DFT results

[DFT-r2SCAN] AlO(OH) (Cm): total magnetic moment per atom = 0.00 μ_B/atom
[r2SCAN0] magnesium oxide (I-43m): total magnetic moment per atom = 0.00 μ_B/atom
[DFT-r2SCAN] Ta3Nb4C7 (P63/m): total magnetic moment per atom = 0.00 μ_B/atom
[DFT-r2SCAN] CuZr8N8S5 (P3m1): total magnetic moment per atom = 0.00 μ_B/atom